Q: What does HSE06 give for MgCd2Sn2Se5 (R-3m, #166)?
A: The calculated band gap is 0.35 eV.

Q: What does HSE06 give for CdSnS (P3m1) (+2.4% biaxial strain in the (0001) plane)?
A: The calculated band gap is 0.00 eV.

Q: What does PBEsol give for WIr2 (C2/m, #12) (on the lattice of WCo2)?
A: The calculated band gap is 0.00 eV.

Task: estimate the optB88-vdW result for SnGeSe2 (C2/m, #12) (+2% uniaxial strain along [0001], other dimensions held).
Answer: calculated band gap 0.00 eV